DFT (r2SCAN) gives Ir on Ti's site in amorphous Ti47N33O20 (mean over sites) (remark: not checked against measurements; a learned potential made the glass; some hops don't start from their lowest state; only 2 sites gave a value; sites were chosen for an easy hop of the host's atom) an energy gained on bringing a Ti vacancy from far away to a neighbouring site of -0.01 eV and a ΔQ relative to Ti self-diffusion (ΔEm − Eb, vacancy mechanism, Eb > 0 for attraction) of 0.19 eV.